Task: estimate the LDA result for MgHf₄S₈ (space group C2/m).
Answer: density of states within about 0.4 eV of the Fermi level 0.347 states/eV per atom

Task: estimate the r²SCAN result for a (10-10) film of LuAgSn (approximately 8 Å thick, with Cu on the outermost Ag sites).
Answer: density of states within about 0.2 eV of the Fermi level 0.558 states/eV per atom